- Bi₃AsO₇ (P1̄), +0.5% biaxial strain in the (001) plane: PBE cell volume per atom 14.9 A^3/atom
- In₃Cu₅O₄ (P2): PBE (remark: doubtful) density of states within about 0.4 eV of the Fermi energy 0.185 states/eV per atom
- Mg₂ZnO₃ (P3̄m1): GW (G0W0@PBE) calculated minimum direct energy gap 5.118 eV
- TiMo₃Te₈ (P6̄m2): LDA density of states within about 0.4 eV of the Fermi energy 0.294 states/eV per atom
- Mg₂Hg₃SeTe₄ (Imm2), on the lattice of Cd2Hg3SeTe4: PBE calculated minimum direct energy gap 0.449 eV
- LaCuOSe (P4/nmm): LDA calculated band gap E_g 1.45 eV [expt.: band gap 2.8 eV (ZrCuSiAs type)]
- Mg₂ZrTiO₆ (I4mm): SevenNet-l3i5 (machine-learned potential) minimum optical phonon frequency ω_min at the Γ point (imaginary modes negative) -141.4 1/cm
- La₂CoSiO₆ (P4/mmm): vdW-DF (remark: doubtful) net magnetic moment μ 0.15 μB/atom